Calculated properties

When the reaction Ir(EtCp)(cod)* + H* → Ir(cod)* + EtCpH* on Ir(211) (EtCpH: 1-ethylcyclopentadiene, cod: 1,5-cyclooctadiene) is calculated with harmonic transition-state theory on optB88-vdW//rev-vdW-DF2 (remark: the same calculation in rev-vdW-DF2 missed its lab check on barriers; the saddle is only one stage's, and another may be higher; the barrier may be far too high, as the path may not begin at the reactant's lowest pose; DFT didn't follow the whole path), the log10 of the backward rate constant in s⁻¹ (300 °C, per site at unit coverages) is -13.0.

When H<sub>2</sub>O<sub>2</sub> on clean hexagonal La<sub>2</sub>O<sub>3</sub>(0001) (0.83 intact molecules per nm²) is calculated with ωB97M-V//r2SCAN+rVV10 (remark: at best metastable, as a reacted form is lower in r2SCAN+rVV10), the adsorption energy (negative if bound) is -0.88 eV.

When the band of the O-H stretch of weakly hydrogen-bonded OH bonded to Si (one mode per cell) at the reacting site before the step O-HfCl3* + H2 → O-HfHCl2* + HCl (earlier: HfCl4 binds at O-H and loses Cl as HCl) on (101) surface of α-cristobalite SiO<sub>2</sub> with 4.9 Q³ silanols/nm² (lateral cell size 1.6 nm²) is calculated with HSE06-D3(BJ) (remark: such values missed their lab check in r2SCAN+rVV10), the harmonic wavenumber is 3846 cm-1.

We ran CCSD(T)//ωB97X-D3(BJ) on the gas-phase ion-pair formation e⁻ + BMe2(SiMe3) → BMe2⁺ + SiMe3⁻ + e⁻ (remark: not checked against measurements) and found that its thermochemical threshold energy at 0 K is 8.81 eV.